transition-state theory on rev-vdW-DF2//r²SCAN+rVV10 run on bare TiN(100) surface, reaction [C4H10Si]H* + Ru(EtCp)2 → [C4H10Si]Ru(EtCp)* + EtCpH (Ru(EtCp)2 = bis(ethylcyclopentadienyl)ruthenium) at a full inhibitor layer of butylsilane (bound by SiH3(nBu) → SiC4H11* + ½ H2; 5.6 per nm²), less one molecule per cell,, lateral cell area 1.78 nm², under 10 Pa of gas (remark: not checked against measurements; from a constrained structure, not a true saddle; other bonds change too; the final products' energy is unknown; with estimated vibrations) finished: log10 of the net rate per site in s⁻¹, ignoring competing reactions (150 °C) = -62.4, log10 of the net rate per site in s⁻¹, ignoring competing reactions (250 °C) = -50.6, log10 of the net rate per site in s⁻¹, ignoring competing reactions (350 °C) = -42.6
transition-state theory on r²SCAN+rVV10 run on clean iridium (111) surface, reaction Ru(EtCp)2 → Ru(EtCp)* + EtCp* (Ru(EtCp)2 = bis(ethylcyclopentadienyl)ruthenium) at a full inhibitor layer of aniline (bound by aniline → aniline*; 1.3 per nm²), lateral cell area 1.59 nm², under 10 Pa of gas (remark: not checked against measurements; from a constrained structure, not a true saddle; the product can fall back, so it assumes a further step that takes 1 s; the top may be a constrained point on the way into the layer; with estimated vibrations) finished: log10 of the net rate per site in s⁻¹, ignoring competing reactions (150 °C) = 4.1, log10 of the net rate per site in s⁻¹, ignoring competing reactions (250 °C) = 4.0, log10 of the net rate per site in s⁻¹, ignoring competing reactions (350 °C) = 2.3
transition-state theory on r²SCAN+rVV10 run on bare NiAl(110) surface, reaction Ru(EtCp)2 → C14H17Ru* + H* (by C-H scission; Ru(EtCp)2 = bis(ethylcyclopentadienyl)ruthenium), lateral cell area 0.92 nm², under 10 Pa of gas (remark: this method missed its lab check on sticking probabilities; assumes that the H is carried off; crowded by its periodic images) finished: log10 of the net rate per site in s⁻¹, ignoring competing reactions (150 °C) = 2.6, log10 of the net rate per site in s⁻¹, ignoring competing reactions (250 °C) = 2.0, log10 of the net rate per site in s⁻¹, ignoring competing reactions (350 °C) = 1.6, log10 of the net rate per site in s⁻¹, ignoring competing reactions (450 °C) = 1.4
transition-state theory on optB88-vdW//r²SCAN+rVV10 run on Co native oxide surface model: wurtzite CoO(0001), 5.7 OH/nm², all bridging, reaction Ru(tmm)(CO)3 → C7H5O3Ru* + H* (by C-H scission; Ru(tmm)(CO)3 = tricarbonyl(trimethylenemethane)ruthenium) at a full inhibitor layer of butanethiol (bound by BuSH + OH* → C4H9S* + H2O; 5.7 per nm²), lateral cell area 1.40 nm², under 10 Pa of gas (remark: not checked against measurements; a structure isn't fully relaxed; from a constrained structure, not a true saddle; the final products' energy is unknown; this method nearly closes the oxide's gap; with estimated vibrations) finished: log10 of the net rate per site in s⁻¹, ignoring competing reactions (150 °C) = -72.6, log10 of the net rate per site in s⁻¹, ignoring competing reactions (250 °C) = -58.9, log10 of the net rate per site in s⁻¹, ignoring competing reactions (350 °C) = -49.5
transition-state theory on rev-vdW-DF2//r²SCAN+rVV10 run on clean ruthenium (0001) surface, reaction [C4H9S]* + AlEt3 → Et* + [C4H9S]AlEt2 (AlEt3 = triethylaluminium) at a full inhibitor layer of butanethiol (bound by BuSH → C4H9S* + ½ H2; 5.7 per nm²), less one molecule per cell,, lateral cell area 1.57 nm², under 10 Pa of gas (remark: not checked against measurements; no saddle was found; the products lie above the transition state; with estimated vibrations) finished: log10 of the net rate per site in s⁻¹, ignoring competing reactions (150 °C) = -10.9, log10 of the net rate per site in s⁻¹, ignoring competing reactions (250 °C) = -9.2, log10 of the net rate per site in s⁻¹, ignoring competing reactions (350 °C) = -8.1
transition-state theory on ωB97M-V//r²SCAN+rVV10 run on amorphous HfO2 surface bearing 6.7 OH groups per nm², reaction C7H8N* + H* → toluidine at a full inhibitor layer of p-toluidine (bound by toluidine + OH* → C7H8N* + H2O; 4.2 per nm²), A = 1.19 nm² per cell (remark: r2SCAN+rVV10 missed its lab check on layers' densities and losses; one patch of a glass that a learned potential made) finished: log10 of the net rate per site in s⁻¹, ignoring competing reactions (150 °C) = -0.6, log10 of the net rate per site in s⁻¹, ignoring competing reactions (250 °C) = 3.2, log10 of the net rate per site in s⁻¹, ignoring competing reactions (350 °C) = 5.7, log10 of the net rate per site in s⁻¹, ignoring competing reactions (450 °C) = 7.4
transition-state theory on rev-vdW-DF2//r²SCAN+rVV10 run on bare tetragonal W2N(001) (β-Mo2N structure type), reaction Ru(tmm)(CO)3 → C7H5O3Ru* + H* (by C-H scission, on the surface's metal atoms; Ru(tmm)(CO)3 = tricarbonyl(trimethylenemethane)ruthenium), lateral cell area 1.46 nm², under 10 Pa of gas (remark: this method missed its lab check on sticking probabilities; assumes that the H is carried off; its electronic state is in doubt; the adsorbed molecule has a nearly broken bond; the slab has a lower form) finished: log10 of the net rate per site in s⁻¹, ignoring competing reactions (150 °C) = 4.2, log10 of the net rate per site in s⁻¹, ignoring competing reactions (250 °C) = 4.2, log10 of the net rate per site in s⁻¹, ignoring competing reactions (350 °C) = 4.1, log10 of the net rate per site in s⁻¹, ignoring competing reactions (450 °C) = 4.1
transition-state theory on rev-vdW-DF2//r²SCAN+rVV10 run on clean rhodium (111) surface, reaction Ru(EtCp)2 → C14H17Ru* + H* (by C-H scission; Ru(EtCp)2 = bis(ethylcyclopentadienyl)ruthenium) at a full inhibitor layer of (dimethylamino)trimethylsilane (bound by SiMe3(NMe2) → SiC5H14N* + ½ H2; 2.0 per nm²), lateral cell area 0.99 nm², under 10 Pa of gas (remark: not checked against measurements; assumes that the H is carried off; crowded by its periodic images; its electronic state is in doubt; r2SCAN+rVV10's magnetism here may be an artefact; with estimated vibrations) finished: log10 of the net rate per site in s⁻¹, ignoring competing reactions (150 °C) = -1.3, log10 of the net rate per site in s⁻¹, ignoring competing reactions (250 °C) = -1.3, log10 of the net rate per site in s⁻¹, ignoring competing reactions (350 °C) = -1.3
transition-state theory on rev-vdW-DF2//r²SCAN+rVV10 run on bare TiC(100) surface, reaction Hf(NEtMe)4 → Hf(NEtMe)3* + NEtMe* (Hf(NEtMe)4 = tetrakis(ethylmethylamido)hafnium), lateral cell area 1.21 nm², under 10 Pa of gas (remark: this method missed its lab check on sticking probabilities; a higher saddle may lie on the way; crowded by its periodic images; the product can fall back, so it assumes a further step that takes 1 s) finished: log10 of the net rate per site in s⁻¹, ignoring competing reactions (150 °C) = -0.2, log10 of the net rate per site in s⁻¹, ignoring competing reactions (250 °C) = -1.0, log10 of the net rate per site in s⁻¹, ignoring competing reactions (350 °C) = -3.7, log10 of the net rate per site in s⁻¹, ignoring competing reactions (450 °C) = -5.7
transition-state theory on optB88-vdW//r²SCAN+rVV10 run on (101)-oriented α-cristobalite SiO2 with surface Si–H species at an areal density of 4.9 nm⁻², reaction Si-H* + RuCp2 → Si-Ru(C5H5)* + CpH (RuCp2 = bis(cyclopentadienyl)ruthenium), lateral cell area 1.63 nm², under 10 Pa of gas (remark: r2SCAN+rVV10 missed its lab check on sticking probabilities) finished: log10 of the net rate per site in s⁻¹, ignoring competing reactions (150 °C) = -21.5, log10 of the net rate per site in s⁻¹, ignoring competing reactions (250 °C) = -16.4, log10 of the net rate per site in s⁻¹, ignoring competing reactions (350 °C) = -13.1, log10 of the net rate per site in s⁻¹, ignoring competing reactions (450 °C) = -10.8
transition-state theory on optB88-vdW//r²SCAN+rVV10 run on clean tungsten (110) surface, reaction MoCp2H2 → C10H11Mo* + H* (by C-H scission; MoCp2H2 = bis(cyclopentadienyl)dihydridomolybdenum) at a full inhibitor layer of aniline (bound by aniline → C6H6N* + ½ H2; 2.7 per nm²), lateral cell area 1.48 nm², under 10 Pa of gas (remark: not checked against measurements; an unconfirmed saddle; assumes that the H is carried off; the inhibitors move aside, over an unknown barrier; with estimated vibrations) finished: log10 of the net rate per site in s⁻¹, ignoring competing reactions (150 °C) = -5.8, log10 of the net rate per site in s⁻¹, ignoring competing reactions (250 °C) = -4.9, log10 of the net rate per site in s⁻¹, ignoring competing reactions (350 °C) = -4.2
transition-state theory on rev-vdW-DF2//r²SCAN+rVV10 run on OH/H-terminated Si0.5Ge0.5(100) (Si-OH and Ge-H on every dimer, alternating from side to side along the row), reaction Ru(tmm)(CO)3 → Ru(tmm)(CO)2* + CO (Ru(tmm)(CO)3 = tricarbonyl(trimethylenemethane)ruthenium) at a full inhibitor layer of (dimethylamino)trimethylsilane (bound by SiMe3(NMe2) + H* → SiC3H9* + C2H7N; 3.3 per nm²), less one molecule per cell,, lateral cell area 1.22 nm², under 10 Pa of gas (remark: not checked against measurements; a spectator ligand has slipped on or left its metal; from a constrained structure, not a true saddle; one random arrangement of the alloy; the constraint may raise the top; the true top may be higher; with estimated vibrations) finished: log10 of the net rate per site in s⁻¹, ignoring competing reactions (150 °C) = -21.5, log10 of the net rate per site in s⁻¹, ignoring competing reactions (250 °C) = -17.7, log10 of the net rate per site in s⁻¹, ignoring competing reactions (350 °C) = -15.1